First-principles data

[HSEsol] NbMo₅Pt₂ (space group P4̄m2): DOS near EF (about ±0.4 eV) = 0.718 states/eV per atom
[DFT (r2SCAN)] Sr₂TaNbO₆ (space group P4/mmm), neutral Nb antisite on the Sr site, calculated in a cell of 40 atoms: DOS near EF (about ±0.4 eV) = 0.221 states/eV per atom
[r2SCAN+SOC] ZrS (space group P4/nmm): DOS near EF (about ±0.4 eV) = 0.592 states/eV per atom
[DFT-PBEsol] MnPdCoNi5 (space group Amm2): DOS near EF (about ±0.4 eV) = 1.249 states/eV per atom, degree of spin polarisation around EF = -38.37 %, max. atomic spin moment ms = 3.086 μ_B, mixing energy relative to MnPdNi₆ and MnPdCo₆ in the P6̄m2 structure = -5.192 meV per atom